OFR2 run on Ca2Mg3Ga [R-3m] finished: average DOS within approximately ±0.4 eV of the Fermi level = 0.601 states/eV per atom
OFR2 run on CuAl3 [R-3m] finished: average DOS within approximately ±0.4 eV of the Fermi level = 0.381 states/eV per atom
SG4 run on Ni2CuS6 [C2/m] finished: average DOS within approximately ±0.4 eV of the Fermi level = 0.544 states/eV per atom
DFT-PBEsol run on Ca6IrAg5 [Cmmm] finished: average DOS within approximately ±0.4 eV of the Fermi level = 0.560 states/eV per atom
DFT-r2SCAN run on Zr2FeRuCo8 [P-4m2] finished: average DOS within approximately ±0.4 eV of the Fermi level = 0.965 states/eV per atom, spin polarisation of the electronic states near the Fermi level = -58.48 %, largest local magnetic moment (spin contribution) = 3.137 μ_B, mixing enthalpy with respect to F-43m ZrFeCo4 and F-43m ZrRuCo4 = -2.221 meV atom⁻¹
rSCAN run on V4TiNbGa4 [P4/m] finished: average DOS within approximately ±0.4 eV of the Fermi level = 0.692 states/eV per atom
DFT-PBEsol run on RhAl6Ge2 [P31m], neutral antisite Rh on the Ge sublattice (RhGe), 54 atoms/cell finished: average DOS within approximately ±0.4 eV of the Fermi level = 0.266 states/eV per atom
MS1 run on Ag2Mn2TiSe6 [P-31m] finished: average DOS within approximately ±0.4 eV of the Fermi level = 0.373 states/eV per atom, spin polarisation of the electronic states near the Fermi level = 91.41 %, largest local magnetic moment (spin contribution) = 3.999 μ_B
r2SCAN-L run on Ta4CuGa [I422], Co-on-Cu substitution (CoCu), 1/4 substitution finished: average DOS within approximately ±0.4 eV of the Fermi level = 0.760 states/eV per atom
DFT-r2SCAN run on Ru2RhPt [P4mm], neutral Ru-site vacancy (VRu) (next to 4 Rh and 8 Ru), 32 atoms/cell finished: average DOS within approximately ±0.4 eV of the Fermi level = 1.135 states/eV per atom
DFT (LDA) run on Mg2IrAl3 [R-3m], Au-on-Ir substitution (AuIr), 1/8 substitution finished: average DOS within approximately ±0.4 eV of the Fermi level = 0.370 states/eV per atom
HSEsol run on ZrCoSi [Pnma], Ge-on-Si substitution (GeSi), Ge doping level: 12.5% finished: average DOS within approximately ±0.4 eV of the Fermi level = 0.449 states/eV per atom